DFT results

Formula  Space group  System  Method  Remark  Energy of substitution [eV]
cubic La2Sn2O7  Fd-3m  yttrium-on-lanthanum substitution, 1-in-8 replacement  r²SCAN  -  -0.18
rhombohedral Ti4Co7Ge3Si3  R3m  gold-on-cobalt substitution (12-fold site), 1-in-14 replacement  LDA  doubtful: it includes the strain energy of another functional's geometry  1.87
triclinic Rb2CuTaSe4  P-1  cadmium-on-copper substitution, 1-in-4 replacement  r²SCAN+rVV10  doubtful: it includes the strain energy of another functional's geometry  1.29
hexagonal Zr5Ge4  P63/mcm  titanium-on-zirconium substitution (7-fold site), 1-in-20 replacement  GGA-PBEsol  -  0.56
trigonal ordered In0.25Ga0.5Al0.25P  P3m1  tin-on-indium substitution, 1-in-4 replacement  rVV10  doubtful: it includes the strain energy of another functional's geometry  1.00
pyrochlore Lu2Ge2O7  Fd-3m  Sb substituting for Ge, 1 in 8  GGA-PBEsol  -  2.89
Cd6SSe2Te3  Cm  Hg substituting for Cd (site 5 of 6), 1 in 18  PET-MAD-S 1.6 (machine-learned potential)  -  1.10
tetragonal PtAl5  I4/mcm  gold-on-platinum substitution, 1-in-4 replacement  r²SCAN  -  2.20
monoclinic Mg5Pd6Sn  P2/m  zinc-on-palladium substitution (next to 7 Mg, 6 Pd and 1 Sn), 1-in-12 replacement  optB86b-vdW  doubtful: it includes the strain energy of another functional's geometry  1.13
triclinic Cd7S6Se  P1  mercury-on-cadmium substitution (site 4 of 7), 1-in-14 replacement  PET-OMAD-S (machine-learned potential)  -  0.90
orthorhombic TaW3S4Se4  Pmm2  antimony-on-selenium substitution (next to 3 W), 1-in-8 replacement  PET-OMat-S (machine-learned potential)  doubtful: it includes the strain energy of another functional's geometry  1.63
HfNb2Se6  -  tantalum-on-niobium substitution in a sheet, 1-in-6 replacement  PET-OMat-S (machine-learned potential)  doubtful: the cells may differ in a second way, such as a distortion that only some of them made, so their differences needn't come from the stated change  -0.09
cubic ZrRhNiIn  F-43m  cadmium-on-indium substitution, 1-in-8 replacement  optB86b-vdW  doubtful: it includes the strain energy of another functional's geometry  0.51
tetragonal In2S3  -  arsenic-on-sulfur substitution (site 1 of 3), 1-in-24 replacement  r²SCAN  -  2.37
orthorhombic ZnGa8Al2  Cmmm  mercury-on-aluminum substitution, 1-in-6 replacement  r²SCAN  -  0.33
Sr2GeS4  P21/m  Ca substituting for Sr (site 2 of 2), 1 in 8  GGA-PBEsol  -  0.44